compound; space group; method; remark; me* [m0]
BaNiZnF6; P312; PBEsol+U; doubtful; 0.53
Cd6STe5; C222; DFT-PBEsol; -; 0.06
In4P3Sb; I-42m; DFT-r2SCAN; -; 0.05
InGaAlAs3; Imm2; LMBJ; -; 0.10